an isolated pair of neutral S and Nb atoms, lowest electronic state found, relative to the separate atoms | scalar-relativistic PBE0 (remark: not checked against measurements) | pair potential V(r) at r = 0.2 Å 11815.1 eV | pair potential V(r) at r = 0.25 Å 7229.4 eV | pair potential V(r) at r = 0.3 Å 4734.0 eV | pair potential V(r) at r = 0.35 Å 3289.1 eV | pair potential V(r) at r = 0.4 Å 2360.4 eV | pair potential V(r) at r = 0.45 Å 1684.7 eV
clean TiN (100) facet, reaction aniline → C6H6N* + H* (by C-H scission, on the surface's metal atoms), supercell area of 1.16 nm² | r²SCAN+rVV10 (remark: this method missed its lab check on barriers) | activation energy from the adsorbed state 1.49 eV | ΔE‡ relative to the separated reactants 0.15 eV
silicon nitride wet-etch step in which aqueous HF with H₃PO₄ breaks the Si-N bond of the model cluster Si(NHSiH₃)₂(OH)-NHSiH₃, associative mechanism, not the lowest pathway located, 3 additional explicit waters, preformed etchant complex at 1 mol/L | PBE0-D3(BJ)/SMD//B3LYP-D4 (remark: this method missed its lab check; ωB97M-V's Si-N barriers are far below those from measured etch rates) | Gibbs free energy barrier at 25 °C (largest rise from the reactants or any preceding minimum) 46.1 kJ mol⁻¹
gaseous Mo(NH2)⁺, quintet, cation of: amidomolybdenum | ωB97X-D3(BJ) | Mo–N distance 1.871 Å
non-crystalline In-Ga oxide of metal composition In:Ga = 3:1, O atom (neighbours In at 2.01 Å (which has 4 O), In at 2.13 Å (6 O), In at 2.23 Å (6 O); 2.6 Å from the defect) at an O vacancy (charge +1; the missing O was bonded to 4 In; nearest metals In at 2.2 Å, In at 2.3 Å, In at 2.3 Å, In at 2.4 Å and In at 3.6 Å) | DFT-r2SCAN (remark: not checked against measurements; a learned potential made the glass; it may ionize in a larger cell; this form is never the stable one in HSE06) | isotropic ¹⁷O hyperfine constant a_iso -40.6 MHz | smallest-magnitude principal component of the oxygen-17 hyperfine interaction -33.2 MHz | ¹⁷O hyperfine principal value (intermediate in magnitude) -33.9 MHz | largest-magnitude principal value of the ¹⁷O hyperfine tensor -54.8 MHz
a-In–Ga–Zn–O with cation ratio In:Ga:Zn = 2:1:3, O atom (bonded to 1 In, 1 Ga and 1 Zn; 3.19 Å from the defect) at an O vacancy (charge +2; the missing O was bonded to 2 In, 1 Ga and 1 Zn; nearest metals In at 2.2 Å, Ga at 2.3 Å, In at 2.3 Å, Zn at 2.9 Å and Zn at 3.4 Å) | DFT-r2SCAN (remark: such values missed their lab check; a learned potential made the glass; includes a lasting rearrangement of the glass) | C_Q(¹⁷O) 3.69 MHz | electric field gradient asymmetry parameter 0.42
adsorbate-free Ge(100) with buckled Ge-Ge dimers in a p(2×2) arrangement, surface Ge atom (bonded to 3 Ge, and to B of the adsorbate; 0.4 Å below the adsorbate-free surface's top heavy atom) beside reacted BCl3 (split into BCl2 (on Ge) and Cl (on Ge)), coverage 0.78 × 10¹⁴ cm⁻² | r²SCAN+rVV10 (remark: other products may be lower) | Ge-Ge bond length (min) 2.45 Å | maximum bond distance r_max(Ge–Ge) 2.52 Å | Ge–B bond length to the adsorbate 2.05 Å
clean tungsten (110) versus OH-terminated amorphous SiO₂ (4.1 OH/nm²), initial uptake of tricarbonyl(1,3-cyclohexadiene)ruthenium with no inhibitor, precursor partial pressure 10 Pa | transition-state theory on optB88-vdW//r²SCAN+rVV10 (no better than guessing on published processes) (remark: r2SCAN+rVV10 missed its lab check on sticking probabilities; first steps on ideal surfaces, not a film's selectivity; one patch of a glass that a learned potential made; the limits are for a further step that takes 1 s or no time; the slab has a lower form; this approach missed its lab check on selectivity; uptake on SiO2 may be too low; uptake on W(110) may be too high) | lower limit of the common logarithm of the W(110)-to-SiO₂ uptake-rate ratio at 150 °C 1.5 | lower limit of the common logarithm of the W(110)-to-SiO₂ uptake-rate ratio at 250 °C 2.3 | lower limit of the common logarithm of the W(110)-to-SiO₂ uptake-rate ratio at 350 °C 2.8 | upper bound for the uptake rate on W(110) relative to that on SiO₂, as log10, at 150 °C 10.0 | upper bound for the uptake rate on W(110) relative to that on SiO₂, as log10, at 250 °C 10.7 | upper bound for the uptake rate on W(110) relative to that on SiO₂, as log10, at 350 °C 9.7
surface reaction ScBr* → Sc* + Br* on the Al/Sc-terminated Al₃Sc(111) surface | harmonic transition-state theory on r²SCAN+rVV10//rev-vdW-DF2 (remark: the same calculation in rev-vdW-DF2 missed its lab check on barriers) | log10 of the rate constant of the forward reaction in s⁻¹ at 200 °C 0.3 | log10 of the rate constant of the forward reaction in s⁻¹ at 300 °C 2.4 | log10 of the rate constant of the forward reaction in s⁻¹ at 400 °C 3.9 | log10 of the reverse rate coefficient in s⁻¹ per surface site at 300 °C, for unit coverages of the reacting species 11.3
a-TiO₂ (4.1 OH/nm²), HfCl4 adsorbed on a full inhibitor layer of ethanol (bound by EtOH + OH* → C2H5O* + H2O; 4.1 per nm²), less one molecule per cell,, 10 Pa gas pressure, 1.46 nm² cell | transition-state theory on rev-vdW-DF2//r²SCAN+rVV10 (remark: not checked against measurements; one patch of a glass that a learned potential made; with estimated vibrations) | log10 of the equilibrium fractional coverage of the molecular (non-dissociated) precursor state at 250 °C, ignoring its reactions 0.0
polar o-phase (Pca21) Hf₀.₅Zr₀.₅O₂ (011) film with 8 layers of metal ions and vacuum on both sides, polarization along the c axis, alternating Hf/Zr layers, coverage of 4 H₂O per 37 Å² on each surface | r²SCAN on r²SCAN+rVV10 geometries (remark: the same calculation in r2SCAN+rVV10 missed its lab check; includes the effect of the field from its faces' net charge; rough, as the bare film leaves this phase) | [E(slab + n H₂O) − E(bare slab) − n E(H₂O)]/n -1.011 eV
BaCuBi (P6₃/mmc), r2SCAN-relaxed structure | LAK + Boltzmann transport with a constant relaxation time (remark: the same calculation in r2SCAN missed its lab check on Hall coefficients for a constant mean free path; without dispersion, so weakly bound layers or chains may lie too far apart; its Fermi surface is small, so slight doping could change this greatly; it has a gap, or nearly one, in some functional, so may be no metal; so anisotropic that a polycrystal's value can lie far from the mean) | weak-field ordinary Hall coefficient at 295 K with the magnetic field along the a axis 1970 ×10⁻¹⁰ m³/C | ordinary Hall coefficient R_0 in the low-field limit (T = 295 K, H ∥ c, negative for electrons) 10400 ×10⁻¹⁰ m³/C | direction-averaged ordinary low-field Hall coefficient R_H at 295 K (negative for electrons) 4770 ×10⁻¹⁰ m³/C